DFT results

At the DFT-r2SCAN level, interstitial F in CoAl (Pm-3m) (most stable site, F next to 2 Al and 2 Co) (remark: run without spin, though r2SCAN would give the crystal moments) shows a vibrational energy ħω of F in the fixed host (lowest of three modes) of 36 meV, a vibrational energy ħω of F in the fixed host (middle of three modes) of 42 meV and a vibrational energy ħω of F in the fixed host (highest of three modes) of 73 meV.
At the transition-state theory on HSE06-D3(BJ)//r²SCAN+rVV10 level, the reaction OH* → O* + H* (decomposition of an adsorbed fragment; the group's H moves to a surface N atom that is three or more bonds from its site, and its O atom bonds to a surface Ga atom that is two bonds from its site) at two bonded surface atoms (Ga-OH and N-H) on otherwise clean GaN(10-10) (1.32 nm² cell) (remark: r2SCAN+rVV10 missed its lab check on barriers) shows a log10 of the rate constant of crossing the barrier in s⁻¹ (700 °C) of 4.2, a log10 of the rate constant of crossing the barrier in s⁻¹ (900 °C) of 5.5 and a log10 of the rate constant of crossing the barrier in s⁻¹ (1100 °C) of 6.5.